According to optB88-vdW, In$_2$Cu$_2$PdPtZr$_2$ in No. 115 has a density of states within about 0.4 eV of the Fermi level of 0.419 states/eV per atom. According to DFT (PBEsol), Zr2Pd2InSb in I-42d (remark: doubtful) has an electron effective mass of 0.50 electron masses. At the DFT (PBEsol) level, La5AgIn4 in P4/mmm shows a lowest optical phonon at the zone centre (negative if imaginary) of 33.17 cm⁻¹. At the DFT-LDA level, a free-standing 2D crystal of Ge$_2$Te$_3$ in No. 166 (2L) shows a density of states within about 0.2 eV of the Fermi level of 0.592 states/eV per atom. According to PET-OMAD-S (machine-learned potential), AgCa$_2$ in No. 62 has a bulk modulus of 25 GPa. According to DFT (PBEsol), the (10-11) surface of VNi6Ge6 in P6/mmm (3.8 Å film) has a surface energy of 1.51 J/m². At the r2SCAN+D3(BJ) level, Cu substituting for Sn in 4H-SnS2 in P63mc (1 in 8) shows a substitution energy of 2.85 eV. According to hybrid DFT (HSE06), the (11-20) surface of Ni3Si4 in R-3m (7.2 Å film) has a calculated band gap of 0.00 eV. According to hybrid DFT (HSE06), cadmium on the aluminum site in AlAgRuMo$_5$ in No. 25 (1/4 substitution) has a substitution energy of 2.45 eV. At the DFT (r2SCAN) level, a neutral Mo vacancy in ZrV4Mo in F-43m (24-atom cell) (remark: doubtful: the result may have an error that comes from the set-up or the analysis) shows a mean outward shift of the defect site's first shell of neighbours of 0.076 Å. At the TM level, aluminum on the mercury site in beta-HgB$_4$O$_7$ (1/4 substitution) shows a calculated widest gap near the Fermi level of 1.867 eV and a calculated gap between filled and empty levels of 0.000 eV. According to hybrid DFT (HSE06), the (001) NbScB$_3$ surface in No. 63 (9.3 Å thick) (remark: doubtful: it includes the strain energy of another functional's geometry) has a surface energy of 3.48 J/m².